DFT-HSE06 predicts that the complex formed by chlorine substituting for oxygen and a vacancy on the oxygen sublattice in monoclinic ZrO2 (charge 0, spin 1/2, on the O site with 3 Zr at a mean 2.09 Å and the O site with 3 Zr at a mean 2.09 Å, about C1 symmetry, nucleus: O with 4 Zr at 2.11 to 2.29 Å, 2.11 Å from the atom with the most spin) has a ¹⁷O principal hyperfine coupling constant (smallest in magnitude) of 5.97 MHz, an intermediate-magnitude principal value of the ¹⁷O hyperfine tensor of 8.28 MHz, a ¹⁷O A-tensor eigenvalue of largest magnitude of -13.3 MHz and a core-polarization contribution to the ¹⁷O isotropic hyperfine coupling constant of 3.40 MHz.
DFT-HSE06 predicts that the complex formed by tantalum substituting for hafnium and zirconium substituting for hafnium in HfO2 (Pca2_1) (charge 0, spin 1/2, about C1 symmetry, nucleus: O with 3 Hf at 2.12 to 2.24 Å and 1 Ta at 2.13 Å, 2.13 Å from the atom with the most spin) (remark: the electron may be partly the host's own) has a ¹⁷O principal hyperfine coupling constant (smallest in magnitude) of 4.64 MHz, an intermediate-magnitude principal value of the ¹⁷O hyperfine tensor of 6.37 MHz, a ¹⁷O A-tensor eigenvalue of largest magnitude of -7.86 MHz and a core-polarization contribution to the ¹⁷O isotropic hyperfine coupling constant of 1.84 MHz.
DFT-HSE06 predicts that the complex formed by yttrium substituting for aluminum and the oxygen self-interstitial in alpha-Al2O3 (charge -1, spin 1/2, about C1 symmetry, nucleus: O with 4 Al at 1.85 to 1.98 Å, 2.23 Å from the atom with the most spin) (remark: this charge is never the stable one) has a ¹⁷O principal hyperfine coupling constant (smallest in magnitude) of -16.1 MHz, an intermediate-magnitude principal value of the ¹⁷O hyperfine tensor of -16.2 MHz, a ¹⁷O A-tensor eigenvalue of largest magnitude of -34.4 MHz and a core-polarization contribution to the ¹⁷O isotropic hyperfine coupling constant of 4.48 MHz.
DFT-HSE06 gives the complex formed by titanium substituting for hafnium and yttrium substituting for zirconium in HfZrO4 (Pc) (polar orthorhombic phase, Hf and Zr in alternate (001) planes, charge 0, spin 1/2, about C1 symmetry, nucleus: O with 2 Hf at 2.02 to 2.19 Å and 1 Zr at 2.16 Å, 4.96 Å from the atom with the most spin) (remark: a lower, rearranged state exists) a ¹⁷O principal hyperfine coupling constant (smallest in magnitude) of -0.19 MHz, an intermediate-magnitude principal value of the ¹⁷O hyperfine tensor of -0.24 MHz, a ¹⁷O A-tensor eigenvalue of largest magnitude of -12.2 MHz and a core-polarization contribution to the ¹⁷O isotropic hyperfine coupling constant of 3.25 MHz.